Within r2SCAN+rVV10, tetragonal B48 Ca7 F12 Li10 Rb2 in P4/mmm, no. 123 is found to have a shear modulus G of 65 GPa and a Young's modulus of 160 GPa.

Experimentally, In2 S3 (I41/amd) has a formation enthalpy of -355.8 kJ/mol (298 K). monoclinic In2 S3 in Cc, no. 9 was studied in r2SCAN+rVV10, where its formation energy per atom equals -0.70 eV/atom.

Within r²SCAN, tetragonal Ge1 In2 N4 Zn1 in I-4, no. 82 is found to have a volume of 13.3 Å3/atom.

trigonal Co1 S6 Ti1 W2 in P3m1, no. 156 was studied in r2SCAN+rVV10, where its formation energy per atom equals -0.96 eV/atom.

BaCu2O3 in Pnma was studied in r2SCAN+U (remark: with a gain too small to trust), where its turn angle per unit length of the magnetic spiral equals 287 ° per nm, its spin-spiral period length 2π/q equals 13 Å and its angle away from parallel or antiparallel alignment for the spiral's nearest rotating spins equals 82 degrees.

Within r²SCAN, cubic Ba2 O6 Pb1 W1 in Fm-3m, no. 225 is found to have a volume of 16.4 Å3/atom.

Within r²SCAN, monoclinic N3 Si1 Ta1 in P2_1/c, no. 14 is found to have a magnetic moment per atom of 0.00 μ_B/atom.

Within r2SCAN+rVV10, monoclinic S4 Zn2 Zr1 in Cm, no. 8 is found to have a density of 4.04 g/cm³ and an E_coh of 4.38 eV/atom.

trigonal Pb2 Sr1 in P-3m1, no. 164 (start: HSE06) was studied in G0W0@HSE06 with spin-orbit coupling, where its energy margin of the topological classification (G0W0) equals 0.14 eV, its signed inversion gap at the G0W0 level (negative when bands are inverted) equals -2.85 eV and its lasting inversion energy E_inv at the G_0W_0 level equals -0.14 eV.

Within LDA, by a search for non-collinear orders, tetragonal Fe1 Mn1 in P4/mmm, no. 123 is found to have a total magnetization from a noncollinear calculation of 1.33 μB per formula unit.

Within r²SCAN, rhombohedral Ga1 Pt3 Ru3 in R-3m, no. 166 (spin-paired calculation) is found to have a volume of 14.3 Å3/atom.

monoclinic Fe1 Pb2 Sb1 in C2/m, no. 12 was studied in r2SCAN+rVV10, where its volume equals 27.2 Å3/atom.